indium gallium oxide (amorphous, 2 In per 1 Ga), In atom (bonded to 5 O; 3.21 Å from the defect) at interstitial H (charge -1; as H on metal; nearest metals Ga at 1.7 Å, In at 1.9 Å, In at 2.9 Å, In at 3.2 Å and Ga at 3.6 Å) by DFT (r2SCAN) (remark: such values missed their lab check, which had only other elements; a learned potential made the glass; usually not the lowest form at this charge) -> QCC C_Q for In-115 266 MHz, EFG asymmetry parameter η 0.57